Computed values

| Formula | Space group | Theory | Result |
|---|---|---|---|
| tetragonal Li4MgCd3 | P-4m2 | r²SCAN | volume 18.9 Å³/atom |
| Y2Mg15Zn2 | R-3m | r²SCAN | Bader volume averaged over Y sites 23.2 Å3; Bader volume averaged over Mg sites 12.4 Å3; Bader volume averaged over Zn sites 32.9 Å3 |
| orthorhombic CdSiAsP | I212121 | r2SCAN shifted to the HSE06 gap | calculated onset–gap separation (E_onset − E_gap) 0.51 eV; direct absorption edge (α = 10 μm⁻¹) 2.77 eV; direct contribution to the absorption coefficient at 589 nm 0.17 per μm; ideal PCE at 0.5 μm absorber thickness (direct transitions only) 14.1 % |
| LaNpN3 | Imma | r²SCAN | enthalpy of formation -1.55 eV per atom |